## W(110) (clean surface), reaction Si(nPr)(OMe)3 → C6H15O3Si* + H* (by C-H scission; Si(nPr)(OMe)3 = trimethoxy(propyl)silane), in-plane cell area 1.13 nm², pressure of the gas 10 Pa
transition-state theory on r²SCAN+rVV10 results
remark: this method missed its lab check on sticking probabilities; with estimated vibrations
log10 of the reaction probability at 250 °C: 0.0

## bare Mo(110), reaction C6H17N2Si* + H2O → SiMe2(NMe2)2 + OH* at a full inhibitor layer of bis(dimethylamino)dimethylsilane (bound by SiMe2(NMe2)2 → SiC6H17N2* + ½ H2; 2.0 per nm²), 1.54 nm² cell, gas at 10 Pa
transition-state theory on r²SCAN+rVV10 results
remark: this method missed its lab check on layers' densities and losses
log10 of the reaction probability at 250 °C: -6.2